First-principles data

* monoclinic C2 N4 Ti5 V1 in No. 8, Hf-on-Ti substitution (site 4 of 5), substituted fraction x = 1/15: r²SCAN average DOS within approximately ±0.4 eV of the Fermi level 0.364 states/eV per atom
* trigonal Al1 Au1 in No. 162, Sn-on-Al substitution, substituted fraction x = 1/18: HSE03 average DOS within approximately ±0.4 eV of the Fermi level 0.172 states/eV per atom
* Fe3O4 in Amm2, Ga substituting for Fe (site 1 of 2), 1 in 18: LDA+U average DOS within approximately ±0.4 eV of the Fermi level 0.109 states/eV per atom, DOS spin polarization near EF -36.84 %, net spin magnetic moment per cell 4.991 Bohr magnetons, maximum local spin moment 4.026 Bohr magnetons
* cubic In1 Pt1 Zr1 in No. 216, neutral Pt-on-In antisite defect, 24-atom supercell: PBEsol+SOC average DOS within approximately ±0.4 eV of the Fermi level 1.087 states/eV per atom
* orthorhombic Al1 Mo1 O8 Sr4 in No. 65, neutral Mo interstitial, 28-atom supercell: WC average DOS within approximately ±0.4 eV of the Fermi level 0.256 states/eV per atom, DOS spin polarization near EF 68.86 %, net spin magnetic moment per cell 8 Bohr magnetons
* orthorhombic Au1 La5 Rh2 in No. 69: HSE average DOS within approximately ±0.4 eV of the Fermi level 0.881 states/eV per atom
* orthorhombic Ba5 In2 Zn1 in No. 55: r²SCAN average DOS within approximately ±0.4 eV of the Fermi level 0.881 states/eV per atom
* trigonal Au1 In3 Ni2 Y3 in No. 157: HISS average DOS within approximately ±0.4 eV of the Fermi level 0.424 states/eV per atom
* triclinic Ba1 In1 Pt2 Sn1 in No. 2: HSE average DOS within approximately ±0.4 eV of the Fermi level 0.462 states/eV per atom
* triclinic Hf4 N15 O1 Ta2 Zr10 in No. 1: HSE average DOS within approximately ±0.4 eV of the Fermi level 0.221 states/eV per atom
* rhombohedral Mo2 Ti2 V1 in No. 166, Nb-on-Ti substitution, substituted fraction x = 1/14: GGA-PBEsol average DOS within approximately ±0.4 eV of the Fermi level 1.204 states/eV per atom
* tetragonal Bi1 Co1 La3 in No. 140, Sn-on-Bi substitution, substituted fraction x = 1/6: TM average DOS within approximately ±0.4 eV of the Fermi level 0.695 states/eV per atom
* tetragonal In1 Nb1 Pt6 in No. 123, Sc-on-Nb substitution, substituted fraction x = 1/4: GGA-PBEsol average DOS within approximately ±0.4 eV of the Fermi level 0.422 states/eV per atom
* tetragonal Cu1 Y3 Zn2 in No. 123: r2SCAN+D3(BJ) average DOS within approximately ±0.4 eV of the Fermi level 0.721 states/eV per atom
* cubic Laves phase NbCr2, Pb-on-Cr substitution, substituted fraction x = 1/16: GGA-PBEsol average DOS within approximately ±0.4 eV of the Fermi level 1.004 states/eV per atom
* tetragonal C6 Hf1 Ta5 in No. 123, B-on-C substitution (site 3 of 4), substituted fraction x = 1/24: HSE average DOS within approximately ±0.4 eV of the Fermi level 0.240 states/eV per atom
* cubic As1 Cu1 Pd2 in No. 225: vdW-DF3-opt2 average DOS within approximately ±0.4 eV of the Fermi level 0.427 states/eV per atom
* tetragonal In1 Pd12 Sb3 in No. 123, neutral Pd-on-Sb antisite defect (site 2 of 2), 32-atom supercell: r²SCAN average DOS within approximately ±0.4 eV of the Fermi level 0.472 states/eV per atom
* cubic Mn1 Mo1 V2 in No. 225: r²SCAN average DOS within approximately ±0.4 eV of the Fermi level 0.602 states/eV per atom
* rhombohedral La2 Sc1 in No. 155, Ca-on-La substitution (next to 6 La and 6 Sc), substituted fraction x = 1/16: GGA-PBEsol average DOS within approximately ±0.4 eV of the Fermi level 1.597 states/eV per atom
* rhombohedral Ca3 La2 in No. 166, neutral interstitial H atom, 35-atom supercell: r²SCAN average DOS within approximately ±0.4 eV of the Fermi level 1.239 states/eV per atom
* orthorhombic Ge4 Sc3 in No. 63, neutral Ge interstitial, 42-atom supercell: HISS average DOS within approximately ±0.4 eV of the Fermi level 0.267 states/eV per atom
* AlB2-type hafnium diboride, Ti-on-Hf substitution, substituted fraction x = 1/8: GGA-PBEsol average DOS within approximately ±0.4 eV of the Fermi level 0.110 states/eV per atom
* trigonal In5 La3 Ni1 in No. 157: HSE average DOS within approximately ±0.4 eV of the Fermi level 0.375 states/eV per atom
* hexagonal Hf5 N6 Nb1 in No. 187, O-on-N substitution (site 3 of 3), substituted fraction x = 1/24: r²SCAN average DOS within approximately ±0.4 eV of the Fermi level 0.260 states/eV per atom
* orthorhombic Hf4 Mo1 N6 Nb1 in No. 38: HSE average DOS within approximately ±0.4 eV of the Fermi level 0.201 states/eV per atom
* Ca3Pt4Ga4 in I-42m: DFT-LDA average DOS within approximately ±0.4 eV of the Fermi level 0.339 states/eV per atom
* tetragonal Ca4 Pd3 Sb8 in No. 115: GGA-PBEsol average DOS within approximately ±0.4 eV of the Fermi level 0.584 states/eV per atom
* orthorhombic Au8 Cu1 In2 in No. 71, neutral In-on-Au antisite defect (12-fold site), 33-atom supercell: GGA-PBEsol average DOS within approximately ±0.4 eV of the Fermi level 0.320 states/eV per atom
* tetragonal Ba1 In2 Y1 in No. 123, Ca-on-Ba substitution, substituted fraction x = 1/8: GGA-PBEsol average DOS within approximately ±0.4 eV of the Fermi level 0.665 states/eV per atom
* Ba2Sr3InGa5 in P-6m2, Sc substituting for Sr (14-fold site), 1 in 12: HSE average DOS within approximately ±0.4 eV of the Fermi level 0.490 states/eV per atom
* monoclinic Cu1 Pt2 in No. 12, Zn-on-Cu substitution (next to 2 Cu and 10 Pt), 8.33% Zn substitution: GGA-PBEsol average DOS within approximately ±0.4 eV of the Fermi level 0.837 states/eV per atom